Calculated properties

When CdCuO2 (space group C2/m) (temperature: 300) is calculated with Boltzmann equation in r²SCAN+U, the average frequency-normalised phonon broadening at 300 K from r2SCAN+U Boltzmann transport calculations is 2.30 % and the relative contribution of phonon coherences to the lattice thermal conductivity at 300 K (BTE, r2SCAN+U) is 2.00 %.